Calculated properties

According to DFT (PBEsol), the (10-10) YScPd surface [P-62m] (d_slab = 12.2 Å) has a specific surface energy of 1.3 J/m^2.
According to HSE06 hybrid DFT, the (11-20) IrB3 surface [P-6m2] (d_slab = 7.3 Å) (remark: doubtful: it includes the strain energy of another functional's geometry) has a specific surface energy of 2.0 J/m^2.
At the HSE06 hybrid DFT level, the (110) Mg4IrCu surface [P4/mmm] (d_slab = 9.1 Å) (remark: doubtful: it includes the strain energy of another functional's geometry) shows a specific surface energy of 1.3 J/m^2.
At the r2SCAN meta-GGA level, the (11-20) In2Al3P5 surface [R3m] (d_slab = 6.0 Å) shows a specific surface energy of 0.9 J/m^2.
At the mBEEF level, the (0001) Ag3Te surface [P6_3/mmc] (d_slab = 7.1 Å) (remark: doubtful: it includes the strain energy of another functional's geometry) shows a specific surface energy of 0.4 J/m^2.
At the MS0 level, the (010) SnPtO4 surface [Cmmm] (d_slab = 6.6 Å) (remark: doubtful: it includes the strain energy of another functional's geometry) shows a specific surface energy of 1.1 J/m^2.
At the DFT-LDA level, the (10-10) wurtzite CdTe surface [P6_3mc] (d_slab = 7.9 Å) (remark: doubtful: it includes the strain energy of another functional's geometry) shows a specific surface energy of 0.3 J/m^2.
At the DFT (PBEsol) level, the (110) RbHgF2Br surface [P2_1/m] (d_slab = 3.9 Å) shows a specific surface energy of 0.1 J/m^2.
At the DFT-LDA level, the (11-20) Cs2K2HgSb2 surface [R-3m] (d_slab = 9.1 Å) (remark: doubtful: it includes the strain energy of another functional's geometry) shows a specific surface energy of 0.3 J/m^2.
According to DFT (PBEsol), the (100) BeCd3S4 surface [I-42m] (d_slab = 14.0 Å) has a specific surface energy of 1.1 J/m^2.
According to HSE12, the (110) La3Pd surface [Cmcm] (d_slab = 7.3 Å) (remark: doubtful: it includes the strain energy of another functional's geometry) has a specific surface energy of 0.9 J/m^2.
At the MACE-MPA-0 (machine-learned potential) level, the (110) ZrPbO4 surface [I4_1/a] (d_slab = 7.4 Å) shows a specific surface energy of 0.9 J/m^2.
At the SG4 level, the (110) NbW3Mo2 surface [P4/mmm] (d_slab = 8.9 Å) (remark: doubtful: it includes the strain energy of another functional's geometry) shows a specific surface energy of 3.3 J/m^2.
At the HSEsol level, the (010) Hf5TaC6 surface [C2/m] (d_slab = 14.6 Å) (remark: doubtful: it includes the strain energy of another functional's geometry) shows a specific surface energy of 4.0 J/m^2.
At the DFT (PBEsol) level, the (101) Sc4Zr5 surface [I4/mmm] (d_slab = 8.1 Å) shows a specific surface energy of 1.6 J/m^2.
At the r2SCAN meta-GGA level, the (100) Cr2CoC surface [Pnma] (d_slab = 7.7 Å) (remark: doubtful: it includes the strain energy of another functional's geometry) shows a specific surface energy of 2.9 J/m^2.
At the HISS+SOC level, the (010) CaBi2O4 surface [Fdd2] (d_slab = 6.0 Å) (remark: doubtful: it includes the strain energy of another functional's geometry) shows a specific surface energy of 0.3 J/m^2.
At the r2SCAN+rVV10 level, the (11-20) CoNiAl6 surface [R3m] (d_slab = 4.1 Å) (remark: doubtful: it includes the strain energy of another functional's geometry) shows a specific surface energy of 1.5 J/m^2.
At the r2SCAN+D3(BJ) level, the (010) In5PAs4 surface [Imm2] (d_slab = 10.7 Å) (remark: doubtful: it includes the strain energy of another functional's geometry) shows a specific surface energy of 0.7 J/m^2.
At the r2SCAN meta-GGA level, the (010) CoRhAs2 surface [P2_1/m] (d_slab = 5.3 Å) shows a specific surface energy of 1.3 J/m^2.
At the optB86b-vdW level, the (100) Cr5Al surface [Cmmm] (d_slab = 8.2 Å) (remark: doubtful: it includes the strain energy of another functional's geometry) shows a specific surface energy of 3.0 J/m^2.
At the DFT-LDA level, the (10-10) surface of AuIn [P63/mmc] (7.4 Å film) (remark: doubtful: it includes the strain energy of another functional's geometry) shows a specific surface energy of 0.9 J/m^2.
At the DFT (PBEsol) level, the (010) Ti2Pd3 surface [Cmcm] (d_slab = 4.7 Å) shows a specific surface energy of 1.7 J/m^2.
At the DFT-LDA level, the (010) Y3Si surface [Pnma] (d_slab = 13.6 Å) (remark: doubtful: it includes the strain energy of another functional's geometry) shows a specific surface energy of 1.3 J/m^2.